Computed values

1. monoclinic Li₃LaAg₂Au₂ (space group C2/m): DFT (r2SCAN) calculated bandgap energy 0.00 eV
2. trigonal FrRb₂Br₃ (space group P3̄m1), (101̄0) face, 8.6 Å thick layer: hybrid DFT (HSE06) calculated bandgap energy 3.97 eV